Calculated properties

Within DFT-HSE06, diffusion of Si-site Te via Si vacancies in 4H-carborundum (2- charge state) is found to have a migration barrier (within the (0 0 1) plane) of 4.62 eV and a top of the highest hop in which the guest moves of 2.55 eV.

Within DFT-r2SCAN, Mn diffusing interstitially in bixbyite diindium trioxide (3+ charge state, unpaired electrons: 4) (remark: r2SCAN's barrier changed by +0.40 eV from the smaller supercell to the larger, so it may not be converged in the cell's size) is found to have a migration barrier (in all three dimensions) of 0.82 eV.

S migration by the vacancy mechanism in Ga2O3 (β-phase, on O's site, paired with a vacancy of O, charge +2) was studied in DFT-HSE06 (remark: this method missed its lab check), where its migration barrier (along [0 1 0]) equals 2.11 eV.

F diffusing interstitially in bulk 2H-tungsten(IV) sulfide (1- charge state) was studied in RPA+ on r2SCAN's orbitals (remark: r2SCAN's barrier changed by -0.12 eV from the smaller supercell to the larger, so it may not be converged in the cell's size; this method missed its lab check), where its migration barrier (within the (0 0 1) plane) equals 1.34 eV.

Zr diffusing interstitially in corundum aluminum(III) oxide (2+ charge state) was studied in DFT-HSE06, where its migration barrier (along [0 0 1]) equals 2.86 eV.

Ga diffusing interstitially in rutile titanium(IV) oxide (3+ charge state) was studied in DFT-HSE06, where its migration barrier (along [0 0 1]) equals 0.18 eV.

Within CCSD(T) embedded in RPA+, F diffusing interstitially in zinc blende ZnS (1- charge state) (remark: this method missed its lab check) is found to have a migration barrier (in all three dimensions) of 1.33 eV.

Within HSE06 on a learned potential's paths, Zn migration by the interstitial mechanism in orthorhombic ZnSiN2 [Pna21] (charge: 2, path: the easiest) is found to have a migration barrier of 0.28 eV.

Hf diffusing interstitially in rutile germanium(IV) oxide (2+ charge state) was studied in DFT-HSE06 (remark: At the lowest form or the saddle a carrier is only weakly bound, and spreads over much of the supercell), where its migration barrier (within the (0 0 1) plane) equals 3.35 eV.

Li diffusing interstitially in wurtzite aluminium nitride (1+ charge state) was studied in RPA+ on HSE06's orbitals (remark: this method missed its lab check), where its migration barrier (along [0 0 1]) equals 1.45 eV.

Co diffusing interstitially in tetragonal strontium titanium trioxide (3+ charge state, unpaired electrons: 2) was studied in DFT-r2SCAN (remark: If the spin changes on the way, to 4 unpaired electrons, the barrier in HSE06 could be as low as 1.76 eV), where its migration barrier (in all three dimensions) equals 1.83 eV.

Ni migration by the vacancy mechanism in Ti [P63/mmc] (hcp, on Ti's site, paired with a vacancy of Ti) was studied in DFT-r2SCAN, where its migration barrier (within the (0 0 1) plane) equals 0.83 eV, its top of the highest hop in which the guest moves equals 0.83 eV, its upper bound on the migration barrier (in all three dimensions) equals 0.94 eV, its activation energy of diffusion equals 3.09 eV, its vacancy formation energy equals 2.34 eV and its solute-vacancy binding energy (positive if they attract) equals 0.09 eV. When Ti (β, Im-3m) is measured, the activation energy of diffusion is 2.6019 eV (for Ni, above about 1200 C, radioactive tracer).